DFT results

| formula | symmetry | case | theory | result |
|---|---|---|---|---|
| trigonal YScGaN₃ | P3m1 | biaxially strained by -1.2% in the (0001) plane | PBEsol | energy relative to the unstrained cell 4.812 meV/atom; mean in-plane stress, positive in tension -5.467 GPa |
| Cd2In3GaO8 | R-3m | -1.6% biaxial strain in the (0001) plane | PBE | energy relative to the unstrained cell 6.274 meV/atom; mean in-plane stress, positive in tension -4.081 GPa |
| altaite (PbTe) | - | [001] axis strained uniaxially by -2% | revPBE | energy relative to the unstrained cell 4.671 meV/atom; uniaxial stress, positive in tension -2.154 GPa |
| AlTaO4 | C2/m | +3% uniaxial strain along [010] | PBE | energy relative to the unstrained cell 8.742 meV/atom; uniaxial stress, positive in tension 7.829 GPa |